formula, space group, system, theory, "near-Fermi-level density of states (DOS, window half-width ≈ 0.4 eV) [states/eV per atom]"
Au2CuSn3, No. 63, "platinum-for-gold substitution, 25% Pt", DFT-LDA, 0.382
Mg2ScPd3, P4/mmm, "neutral H interstitial, 24-atom cell", MS-B86bl, 0.418
Zr2Ag, I4/mmm, "In substituting for Ag, 11.1% In", DFT-LDA, 0.851
Y2Nb2C3, No. 2, -, r²SCAN+D3(BJ)-ATM, 0.422
NiNbP2, No. 194, "tungsten-for-niobium substitution, 1 in 8", r2SCAN meta-GGA, 0.363
NbRu3Si2, No. 123, "manganese-for-ruthenium substitution (13-fold site), 1 in 12", GGA-PBEsol, 0.560
CuAsSe, Pnma, -, r²SCAN+SOC, 0.128
TiPt5P, No. 123, "sulfur-for-phosphorus substitution, 1 in 4", DFT-LDA, 0.657